Relaxed structures from a DFT study of interstitial Cu near the interface of amorphous HfO2 on amorphous InGaZn4O7

They can include metastable forms and reference structures, such as a clean host or a free molecule. Learned potentials proposed many of the starting structures, and made any amorphous part.

A periodic cell (CuGa11Hf40In11O157Zn44, charge +3), relaxed in r2SCAN:
264
Lattice="11 0 0 0 11 0 0 0 26.5684" pbc="T T T"
O 7.49 8.89 0.067
O 5.017 8.271 0.323
Cu 6.676 7.298 0.416
O 2.882 6.638 0.65
O 10.658 7.027 0.668
In 1.51 2.632 0.801
O 9.755 9.623 1.077
Zn 0.177 10.906 1.081
O 6.049 5.652 1.165
Zn 9.056 5.731 1.181
O 1.935 10.014 1.348
Zn 5.998 1.783 1.362
O 1.274 4.584 1.447
O 5.393 10.774 1.48
Zn 2.754 8.362 1.59
In 7.886 10.477 1.61
Zn 3.448 0.122 1.954
O 10.891 1.696 1.995
Zn 4.328 6.074 1.955
O 7.785 1.426 2.384
O 2.699 1.877 2.381
O 8.876 4.212 2.431
Zn 10.101 8.105 2.353
O 5.453 3.294 2.477
O 8.5 7.002 2.586
Ga 9.288 2.412 2.708
Zn 6.825 4.58 2.684
O 4.125 7.795 2.926
Zn 5.333 9.209 2.871
Zn 1.48 5.216 3.214
O 7.056 9.87 3.546
O 3.477 5.417 3.605
Zn 1.023 1.904 3.655
In 3.781 3.243 3.672
O 0.152 6.565 3.695
O 4.081 10.599 3.896
O 10.247 9.227 4.028
In 9.037 5.833 4.224
Zn 5.884 0.372 4.342
O 1.754 3.553 4.394
O 9.944 1.984 4.46
O 7.124 4.923 4.581
O 2.201 8.437 4.58
Ga 3.565 7.015 4.708
Zn 10.215 0.06 4.752
Ga 0.439 7.999 4.827
Zn 8.234 8.986 4.843
O 1.333 0.393 5.038
O 5.07 2.12 4.978
Ga 2.803 10.113 5.109
Zn 6.406 3.417 5.492
O 8.264 7.28 5.699
O 5.08 7.455 5.665
Zn 1.069 4.735 5.879
O 10.054 5.025 5.871
Zn 9.591 3.124 6.113
Zn 6.513 6.2 6.135
O 8.924 10.451 6.104
O 2.431 6.143 6.207
O 6.08 10.905 6.296
Ga 1.234 1.445 6.609
O 0.112 7.941 6.617
Zn 4.714 1.34 6.735
O 7.8 2.485 6.714
O 5.369 4.558 6.844
Zn 5.368 9.046 6.754
O 3.384 9.643 6.824
O 0.494 3.083 6.888
Ga 7.717 0.583 6.956
O 2.888 1.227 7.371
In 9.459 6.64 7.385
Zn 10.323 9.625 7.432
Zn 3.725 5.325 7.5
O 0.074 0.432 7.632
Zn 1.951 7.66 7.62
O 7.617 5.59 7.957
O 6.356 8.395 8.33
In 6.584 3.711 8.429
Ga 2.699 10.532 8.426
O 5.264 2.057 8.462
O 7.715 0.329 8.748
Zn 0.659 3.933 8.713
O 10.712 5.617 8.728
O 9.415 8.452 8.737
O 1.411 9.211 8.734
O 3.464 6.953 8.821
O 2.626 4.202 8.856
Zn 3.336 2.408 9.188
Ga 0.243 0.983 9.406
Zn 4.648 8.396 9.443
In 6.754 6.503 9.629
O 4.201 10.29 9.57
Zn 5.732 0.619 9.658
O 2.049 0.824 9.787
O 10.696 2.654 9.801
In 7.721 9.399 9.791
O 5.343 4.939 9.994
In 10.979 9.001 10.332
O 10.116 10.926 10.348
Zn 8.273 1.405 10.425
O 7.376 3.175 10.402
In 3.282 5.55 10.448
Ga 10.318 5.954 10.474
O 6.056 8.043 10.848
O 8.461 6.159 10.868
O 4.105 2.113 10.999
O 0.608 7.149 10.997
O 6.911 0.021 11.087
Zn 5.58 3.395 11.354
In 3.322 0.006 11.504
O 8.96 8.904 11.486
Zn 8.44 4.309 11.642
O 10.44 4.588 11.725
Zn 10.794 2.659 11.764
O 1.577 9.815 11.886
O 2.305 4.593 12.069
O 3.714 6.917 12.067
Zn 2.074 7.978 12.164
Zn 9.427 10.669 12.23
O 9.098 1.635 12.272
Zn 2.766 2.669 12.397
Zn 8.308 7.428 12.542
Ga 5.164 7.969 12.573
O 4.7 9.761 12.574
Zn 6.378 10.787 12.933
O 1.024 1.838 12.974
Zn 0.586 5.435 13.089
O 5.144 4.019 13.155
O 3.706 0.971 13.422
O 6.55 7.032 13.392
O 8.19 4.12 13.562
Zn 3.492 5.118 13.609
O 1.371 7.128 13.746
Zn 1.034 10.891 13.688
O 6.546 1.618 13.771
Ga 8.272 2.285 13.844
O 9.534 6.678 13.878
O 10.204 9.993 13.865
Zn 6.486 5.097 13.955
Zn 10.731 8.138 14.305
O 7.152 9.583 14.271
O 2.958 3.218 14.415
O 10.937 4.278 14.647
Zn 4.064 10.271 14.574
Hf 4.811 2.23 14.665
O 4.508 8.203 14.693
O 2.171 9.738 14.86
Hf 1.141 2.698 14.994
O 9.3 1.525 15.169
Hf 9.275 5.267 15.333
O 3.092 5.763 15.42
Hf 2.558 7.719 15.38
Hf 8.729 10.331 15.357
Hf 6.496 7.838 15.501
O 0.97 0.867 15.628
O 7.251 5.894 15.604
O 4.756 0.668 15.991
O 5.117 3.761 16.028
O 0.62 7.943 16.135
O 8.45 8.347 16.106
O 8.197 3.769 16.239
O 7.526 0.451 16.551
O 10.229 10.004 16.623
O 1.836 3.295 16.834
Hf 1.29 10.256 16.857
O 5.345 6.522 17.001
O 5.855 9.068 17.003
Hf 3.385 4.621 17.083
O 9.795 6.017 17.142
Hf 8.735 2.057 17.194
O 2.869 8.734 17.165
Hf 6.575 4.692 17.35
Hf 10.06 8.032 17.432
Hf 5.821 0.034 17.646
O 1.926 0.641 18.12
O 10.246 3.489 18.071
Hf 4.439 7.896 18.154
O 10.113 1.005 18.321
O 7.227 2.814 18.308
O 2.936 6.17 18.331
Hf 0.893 2.255 18.525
O 4.861 4.226 18.496
O 0.304 9.346 18.657
O 7.658 5.81 18.765
O 8.728 8.617 18.932
O 4.667 9.847 18.941
O 7.448 0.195 19.024
O 5.067 1.446 19.204
Hf 9.551 5.067 19.176
O 2.275 3.728 19.271
O 0.263 6.79 19.393
Hf 9.328 10.562 19.579
O 5.567 7.361 19.806
Hf 4.151 3.167 20.068
Hf 1.839 5.617 20.069
Hf 7.612 7.561 20.208
Hf 7.171 1.927 20.255
O 8.612 3.583 20.379
Hf 0.998 8.694 20.386
O 0.577 1.921 20.539
Hf 4.312 10.91 20.547
O 2.7 7.506 20.639
O 2.355 10.214 20.667
O 10.907 4.612 20.764
O 8.93 1.067 20.86
O 8.949 6.336 20.939
O 5.866 3.323 21.108
O 10.832 10.273 21.087
O 3.291 1.605 21.173
O 3.531 4.941 21.236
O 6.132 0.458 21.422
O 8.352 9.452 21.358
Hf 9.961 2.679 21.568
Hf 4.61 7.322 21.63
O 4.711 9.365 21.846
Hf 1.546 0.671 21.859
O 6.693 7.891 22.1
O 10.869 7.902 22.147
Hf 10.205 5.813 22.422
O 1.352 5.884 22.397
O 5.734 5.805 22.581
Hf 6.628 9.959 22.624
O 7.867 2.478 22.705
O 1.701 3.149 22.932
Hf 6.495 3.973 22.939
Hf 9.919 9.798 22.908
O 10.809 1.079 23.013
O 1.379 9.68 23.128
O 10.279 3.877 23.231
Hf 2.9 4.6 23.164
O 8.254 5.422 23.432
O 3.522 7.239 23.357
Hf 1.465 7.644 23.545
O 4.596 3.407 23.628
O 8.274 10.79 23.619
O 2.426 0.86 23.8
Hf 7.01 6.961 23.921
O 8.688 8.195 23.98
O 5.743 0.542 24.244
O 5.867 8.776 24.395
Hf 0.489 2.464 24.491
Hf 7.792 1.485 24.607
O 10.948 6.773 24.655
Hf 4.046 1.803 24.821
Zn 9.082 4.143 24.891
O 2.485 5.671 24.907
O 7.118 3.51 24.965
O 10.69 9.621 24.954
O 5.557 6.02 25.145
Hf 1.802 10.406 25.083
O 9.527 2.114 25.18
O 2.283 8.437 25.322
Hf 3.936 7.171 25.433
O 2.392 2.909 25.498
O 10.967 4.144 25.775
Hf 9.558 8.235 25.833
O 3.728 10.899 25.827
Hf 5.678 10.171 25.918
O 0.836 0.928 26.07
O 8.156 6.489 26.148
Zn 5.805 4.307 26.207
O 7.258 0.463 26.356
O 5.022 2.523 26.405
Hf 1.019 5.754 26.352

A periodic cell (CuGa11Hf40In11O157Zn44, charge +3), relaxed in r2SCAN:
264
Lattice="11 0 0 0 11 0 0 0 26.5684" pbc="T T T"
O 4.556 8.724 0.272
O 0.089 7.156 0.575
O 6.95 9.059 0.607
O 3.039 6.499 0.704
In 1.393 2.46 0.903
O 9.724 9.477 0.85
Zn 7.553 6.947 1.027
Zn 0.197 10.72 1.081
O 6.221 5.588 1.301
Zn 5.055 2.063 1.354
O 1.337 4.451 1.485
Zn 2.734 8.269 1.483
In 8.03 10.602 1.468
Cu 5.641 8.667 1.747
O 1.853 9.889 1.666
O 5.229 0.256 1.795
O 10.763 1.485 2.093
Zn 4.395 5.816 2.079
Zn 10.229 7.875 2.172
Zn 3.335 10.934 2.281
O 2.617 1.789 2.525
O 4.993 3.634 2.456
Zn 6.8 4.316 2.68
O 8.503 7.105 2.707
O 4.351 7.821 2.695
O 8.725 3.886 2.754
O 7.871 0.91 3.029
Ga 9.234 2.175 3.016
Zn 1.365 5.137 3.226
O 6.675 9.313 3.283
Zn 0.961 1.732 3.743
O 0.028 6.416 3.735
Zn 5.886 0.392 3.794
O 3.3 5.5 3.764
In 3.595 3.24 3.883
O 10.195 9.092 3.893
In 8.957 5.57 4.139
O 3.996 10.39 4.138
Zn 8.197 8.517 4.287
Zn 5.078 8.736 4.266
O 1.597 3.485 4.463
O 6.949 4.849 4.587
O 10.051 1.82 4.68
O 2.131 8.229 4.67
Ga 0.302 7.89 4.82
Zn 10.075 10.857 4.755
O 5.028 2.032 4.869
O 1.227 0.198 5.106
Ga 3.24 6.745 5.138
Ga 2.638 9.95 5.271
Zn 6.339 3.306 5.504
O 8.159 7.116 5.627
O 4.913 7.408 5.672
O 9.918 4.879 5.916
Zn 0.883 4.577 5.956
Zn 6.455 6.095 6.117
O 8.818 10.263 6.07
O 5.999 10.761 6.135
Zn 9.51 2.974 6.247
O 2.24 5.919 6.489
Zn 4.637 1.132 6.591
Ga 1.121 1.304 6.647
O 10.975 7.852 6.611
O 7.697 2.348 6.711
Ga 7.604 0.401 6.863
O 5.283 4.524 6.853
Zn 5.302 9.06 6.938
O 3.339 9.516 6.926
O 0.414 2.95 7.011
O 2.821 1.099 7.324
In 9.353 6.548 7.339
Zn 10.115 9.525 7.423
O 10.99 0.283 7.681
Zn 3.68 5.159 7.702
O 7.595 5.454 7.981
Zn 1.548 7.293 7.991
O 5.191 1.933 8.352
In 6.522 3.583 8.409
O 6.261 8.232 8.358
Ga 2.607 10.377 8.474
O 7.591 0.174 8.678
O 10.881 5.725 8.684
Zn 0.637 3.888 8.785
O 9.314 8.333 8.776
O 1.321 9.06 8.826
O 3.35 6.826 8.937
O 2.587 4.069 8.978
Zn 3.304 2.257 9.132
Ga 0.181 0.928 9.413
Zn 4.551 8.264 9.534
Zn 5.694 0.52 9.583
In 6.724 6.403 9.638
O 4.151 10.181 9.589
O 1.99 0.726 9.765
O 10.634 2.602 9.809
In 7.64 9.307 9.825
O 5.317 4.839 9.98
Zn 8.252 1.313 10.4
O 7.357 3.085 10.371
Ga 10.312 5.947 10.443
In 10.891 8.988 10.4
O 10.011 10.914 10.357
In 3.295 5.441 10.555
O 8.458 6.105 10.84
O 6.044 7.965 10.867
O 4.082 2.046 10.968
O 0.544 7.141 11.077
O 6.869 10.988 11.066
Zn 5.586 3.288 11.366
O 8.919 8.881 11.516
In 3.319 10.972 11.516
Zn 8.444 4.239 11.601
O 10.447 4.561 11.67
Zn 10.776 2.627 11.775
O 1.559 9.803 11.9
O 2.278 4.561 12.139
O 3.716 6.903 12.09
Zn 2.074 7.968 12.175
O 9.073 1.623 12.281
Zn 9.362 10.658 12.264
Zn 2.782 2.635 12.404
Zn 8.314 7.373 12.55
Ga 5.162 7.954 12.621
O 4.707 9.745 12.571
Zn 6.367 10.802 12.933
O 1.033 1.825 12.96
O 5.144 4.016 13.129
Zn 0.539 5.471 13.073
O 3.744 0.972 13.418
O 6.566 7.022 13.412
O 8.194 4.125 13.529
Zn 3.488 5.104 13.649
Zn 1.039 10.883 13.688
O 6.556 1.636 13.761
O 1.402 7.133 13.778
Ga 8.285 2.3 13.863
O 9.59 6.666 13.854
O 10.215 9.99 13.858
Zn 6.495 5.081 13.961
Zn 10.76 8.145 14.318
O 7.175 9.604 14.256
O 2.976 3.206 14.421
O 10.939 4.279 14.62
Zn 4.087 10.285 14.585
Hf 4.83 2.249 14.674
O 4.537 8.213 14.693
O 2.202 9.745 14.858
Hf 1.146 2.708 14.974
O 9.347 1.549 15.167
Hf 9.306 5.281 15.341
Hf 8.751 10.351 15.349
O 3.131 5.781 15.435
Hf 2.59 7.737 15.412
Hf 6.527 7.855 15.513
O 0.999 0.875 15.593
O 7.292 5.908 15.596
O 4.768 0.698 16.001
O 5.151 3.798 16.014
O 8.49 8.363 16.088
O 8.23 3.776 16.213
O 0.661 7.985 16.151
O 7.536 0.507 16.499
O 10.251 10.039 16.612
O 1.844 3.337 16.803
Hf 1.328 10.306 16.855
O 5.42 6.599 17.007
O 5.892 9.13 16.983
Hf 3.416 4.637 17.093
O 9.846 6.056 17.127
Hf 8.76 2.079 17.203
O 2.921 8.803 17.179
Hf 6.629 4.747 17.354
Hf 10.102 8.077 17.437
Hf 5.869 0.089 17.633
O 1.977 0.719 18.075
O 10.282 3.541 18.06
Hf 4.492 7.955 18.174
O 10.2 1.067 18.282
O 7.288 2.914 18.319
O 3.001 6.242 18.277
Hf 0.949 2.332 18.498
O 4.921 4.289 18.477
O 0.324 9.44 18.643
O 7.719 5.871 18.755
O 8.758 8.704 18.901
O 7.555 0.337 18.957
O 4.785 9.897 18.966
O 5.122 1.519 19.191
O 2.364 3.818 19.211
Hf 9.61 5.127 19.163
O 0.359 6.903 19.342
Hf 9.413 10.635 19.537
O 5.654 7.418 19.814
Hf 1.923 5.719 20.029
Hf 4.226 3.255 20.067
Hf 7.69 7.648 20.214
Hf 7.253 2.02 20.261
Hf 1.103 8.785 20.343
O 8.684 3.678 20.379
Hf 4.392 0.001 20.537
O 0.676 2.034 20.523
O 2.437 10.334 20.531
O 2.828 7.622 20.562
O 0.005 4.704 20.724
O 9.021 1.15 20.829
O 9.064 6.442 20.902
O 10.932 10.376 21.048
O 5.951 3.447 21.079
O 3.648 5.073 21.141
O 3.373 1.695 21.199
O 8.41 9.561 21.296
O 6.217 0.554 21.396
Hf 10.045 2.763 21.55
Hf 4.725 7.437 21.641
Hf 1.62 0.725 21.801
O 4.774 9.476 21.878
O 6.777 7.992 22.107
O 10.996 8.05 22.093
O 1.47 6.038 22.304
Hf 10.323 5.916 22.394
Hf 6.712 10.05 22.6
O 7.934 2.578 22.67
O 5.766 5.938 22.678
Hf 9.927 9.933 22.831
O 10.889 1.181 22.949
Hf 6.612 4.128 22.9
O 1.765 9.781 23
O 1.872 3.399 23.076
Hf 3.083 4.847 23.106
O 10.375 3.971 23.188
O 8.339 5.554 23.37
O 3.596 7.269 23.368
Hf 1.575 7.802 23.48
O 4.697 3.573 23.585
O 8.313 10.932 23.578
O 2.368 1.07 23.784
O 8.863 8.354 23.831
Hf 7.179 7.122 24.038
O 5.74 0.752 24.248
O 6.083 9.012 24.441
Hf 0.578 2.551 24.469
O 0.074 6.756 24.518
Hf 7.827 1.624 24.59
Hf 4.012 2.024 24.743
O 10.921 9.626 24.697
O 7.229 3.678 24.928
Zn 9.178 4.256 24.872
O 2.6 5.687 24.941
Hf 1.905 10.505 24.992
O 9.596 2.156 25.111
O 5.691 6.282 25.279
O 2.347 8.52 25.311
Hf 3.957 7.193 25.5
Hf 9.931 8.104 25.631
O 2.342 2.904 25.671
O 10.979 4.175 25.742
O 3.731 0.134 25.801
O 8.32 6.903 25.859
Hf 5.651 10.379 25.868
O 0.828 0.833 26.115
Zn 5.989 4.53 26.196
O 7.289 0.574 26.338
O 5.008 2.856 26.257
Hf 1.157 5.621 26.401

A periodic cell (CuGa11Hf40In11O157Zn44, charge +4, net moment 1 μB), relaxed in r2SCAN:
264
Lattice="11 0 0 0 11 0 0 0 26.5684" pbc="T T T"
O 4.448 8.712 0.14
O 0.036 7.137 0.559
O 6.932 9.017 0.604
O 2.989 6.523 0.657
In 1.484 2.449 0.866
O 9.727 9.486 0.875
Zn 7.434 7.004 1.076
Zn 0.181 10.76 1.083
Zn 5.866 1.77 1.182
Zn 2.667 8.318 1.341
O 1.389 4.434 1.448
O 6.153 5.534 1.357
In 8.017 10.522 1.534
O 5.187 10.899 1.488
O 1.844 9.936 1.662
Cu 5.468 8.984 1.752
Zn 4.406 6.035 2.012
O 10.839 1.525 2.073
Zn 10.207 7.883 2.18
Zn 3.366 10.961 2.264
O 2.665 1.767 2.489
O 5.481 3.041 2.541
O 8.858 3.974 2.737
Zn 6.904 4.292 2.687
O 8.461 7.186 2.736
O 4.324 7.893 2.707
O 7.819 1.109 2.82
Ga 9.294 2.23 2.944
Zn 1.441 5.105 3.201
O 6.811 9.612 3.47
O 3.47 5.424 3.649
Zn 1.023 1.783 3.734
In 3.781 3.172 3.685
O 0.115 6.436 3.676
O 10.277 9.107 3.913
In 9.014 5.639 4.124
O 4.099 10.418 4.114
Zn 6.004 0.406 4.154
Zn 5.235 8.732 4.227
O 1.765 3.49 4.412
Zn 8.277 8.663 4.444
O 10.082 1.823 4.628
O 7.021 4.875 4.594
O 2.232 8.223 4.634
Ga 0.405 7.888 4.788
Zn 10.201 10.874 4.764
O 5.051 2.039 4.99
Ga 3.375 6.721 5.006
O 1.316 0.213 5.1
Ga 2.732 9.947 5.234
Zn 6.379 3.342 5.498
O 5.013 7.419 5.624
O 8.254 7.15 5.657
Zn 0.998 4.57 5.902
O 10.023 4.905 5.871
O 8.868 10.284 6.045
Zn 6.546 6.106 6.136
Zn 9.571 3.01 6.188
O 6.049 10.806 6.231
O 2.364 5.942 6.386
Ga 1.185 1.301 6.647
O 0.097 7.87 6.595
Zn 4.683 1.207 6.701
O 7.766 2.372 6.713
Ga 7.694 0.439 6.902
O 5.348 4.539 6.869
Zn 5.331 9.057 6.933
O 3.35 9.466 6.926
O 0.49 2.957 6.959
In 9.449 6.538 7.337
O 2.862 1.077 7.378
Zn 10.187 9.525 7.399
O 0.024 0.299 7.673
Zn 3.722 5.161 7.669
Zn 1.814 7.507 7.781
O 7.635 5.487 7.973
O 5.228 1.977 8.434
In 6.581 3.611 8.414
O 6.315 8.274 8.365
Ga 2.662 10.422 8.486
O 7.668 0.213 8.71
O 10.786 5.619 8.71
Zn 0.643 3.869 8.754
O 9.378 8.358 8.766
O 1.386 9.107 8.831
O 3.421 6.867 8.89
O 2.601 4.102 8.957
Zn 3.321 2.301 9.185
Ga 0.21 0.915 9.42
Zn 4.601 8.305 9.533
Zn 5.735 0.546 9.627
In 6.74 6.425 9.62
O 4.191 10.215 9.604
O 2.018 0.755 9.805
O 10.65 2.587 9.807
In 7.7 9.328 9.825
O 5.324 4.875 9.994
Zn 8.288 1.334 10.405
O 7.366 3.1 10.388
In 10.921 8.96 10.368
O 10.06 10.894 10.378
In 3.283 5.488 10.524
Ga 10.308 5.922 10.45
O 8.452 6.117 10.853
O 6.068 7.979 10.873
O 4.085 2.075 11.009
O 0.56 7.115 11.071
O 6.909 10.985 11.082
Zn 5.581 3.334 11.361
O 8.951 8.883 11.534
In 3.312 10.989 11.53
Zn 8.437 4.252 11.608
O 10.433 4.551 11.697
Zn 10.784 2.626 11.771
O 1.555 9.809 11.926
O 2.277 4.59 12.125
O 3.703 6.924 12.096
Zn 2.053 7.97 12.187
O 9.087 1.617 12.286
Zn 9.408 10.653 12.277
Zn 2.771 2.664 12.407
Zn 8.288 7.369 12.518
Ga 5.161 7.969 12.597
O 4.708 9.76 12.585
Zn 6.366 10.814 12.931
O 1.029 1.822 12.981
O 5.133 4.034 13.142
Zn 0.553 5.475 13.061
O 3.726 0.984 13.437
O 6.551 7.055 13.428
O 8.171 4.127 13.537
Zn 3.477 5.124 13.649
Zn 1.039 10.887 13.695
O 6.535 1.64 13.757
Ga 8.265 2.292 13.843
O 9.555 6.659 13.831
O 1.353 7.161 13.801
O 10.195 10.023 13.943
Zn 6.471 5.109 13.961
Zn 10.681 8.148 14.308
O 7.137 9.631 14.311
O 2.96 3.227 14.421
O 10.932 4.269 14.609
Zn 4.095 10.309 14.594
Hf 4.814 2.267 14.672
O 4.518 8.231 14.721
O 2.204 9.802 14.881
Hf 1.134 2.704 14.971
O 9.302 1.548 15.171
Hf 9.272 5.257 15.277
O 3.09 5.819 15.437
Hf 2.578 7.784 15.387
Hf 8.699 10.356 15.386
Hf 6.527 7.872 15.525
O 7.275 5.926 15.601
O 0.943 0.896 15.667
O 4.742 0.719 16.012
O 5.125 3.822 16.017
O 0.575 8.17 16.132
O 8.554 8.381 16.094
O 8.185 3.77 16.2
O 7.482 0.523 16.504
O 1.835 3.361 16.804
O 10.141 10.178 16.873
Hf 1.319 10.299 16.883
O 5.382 6.594 17.003
O 5.894 9.124 17.014
Hf 3.396 4.682 17.095
O 9.836 5.976 17.073
Hf 8.707 2.094 17.175
O 2.898 8.793 17.165
Hf 6.597 4.756 17.343
Hf 10.152 7.944 17.538
Hf 5.818 0.095 17.647
O 2.006 0.688 18.116
O 10.22 3.4 18.116
O 10.205 0.947 18.199
Hf 4.466 7.955 18.17
O 7.26 2.921 18.319
O 2.958 6.26 18.312
Hf 0.996 2.324 18.47
O 4.894 4.313 18.48
O 7.704 5.886 18.74
O 0.43 9.287 18.667
O 8.756 8.641 18.913
O 7.504 0.312 18.96
O 4.716 9.907 18.969
O 5.112 1.532 19.202
O 2.323 3.823 19.211
Hf 9.578 5.099 19.175
O 0.181 6.7 19.187
Hf 9.313 10.57 19.563
O 5.59 7.39 19.813
Hf 1.831 5.708 20.038
Hf 4.2 3.281 20.071
Hf 7.638 7.594 20.205
Hf 7.207 2.031 20.263
O 8.621 3.689 20.414
Hf 1.128 8.888 20.449
O 0.628 2.029 20.474
Hf 4.382 0.023 20.555
O 2.727 7.597 20.617
O 2.417 10.394 20.598
O 8.997 1.183 20.752
O 10.946 4.669 20.752
O 8.996 6.397 20.921
O 10.861 10.407 21.042
O 5.912 3.456 21.096
O 3.357 1.729 21.184
O 3.567 5.044 21.171
O 8.363 9.559 21.28
O 6.201 0.545 21.409
Hf 10.018 2.777 21.543
Hf 4.686 7.4 21.658
Hf 1.584 0.818 21.824
O 4.751 9.457 21.857
O 6.744 7.951 22.092
O 10.941 8.013 22.065
O 1.39 5.977 22.314
Hf 10.223 5.901 22.444
Hf 6.683 10.006 22.589
O 7.864 2.547 22.691
O 5.713 5.919 22.703
O 10.819 1.182 22.947
O 1.715 3.269 22.931
Hf 6.533 4.104 22.943
Hf 9.918 9.899 22.853
O 1.596 9.749 22.972
Hf 2.927 4.716 23.098
O 10.283 3.955 23.215
O 8.261 5.51 23.411
O 3.549 7.319 23.359
Hf 1.518 7.739 23.469
O 4.602 3.532 23.598
O 8.276 10.88 23.605
O 2.355 1.03 23.767
O 8.827 8.297 23.808
Hf 7.124 7.096 24.069
O 5.723 0.717 24.256
O 6.042 8.952 24.412
Hf 0.48 2.531 24.485
O 10.983 6.74 24.495
Hf 7.776 1.591 24.574
O 10.806 9.663 24.744
Hf 3.989 1.974 24.799
Zn 9.093 4.231 24.918
O 2.498 5.698 24.871
O 7.141 3.625 24.967
Hf 1.828 10.476 24.958
O 9.532 2.125 25.146
O 5.627 6.213 25.307
O 2.211 8.482 25.293
Hf 3.915 7.186 25.441
O 2.301 2.956 25.571
Hf 9.867 8.089 25.644
O 3.666 0.075 25.736
O 10.912 4.17 25.744
Hf 5.582 10.329 25.844
O 8.242 6.914 25.895
O 0.817 0.862 26.083
Zn 5.869 4.458 26.247
O 4.939 2.743 26.361
Hf 1.108 5.609 26.39
O 7.161 0.673 26.458
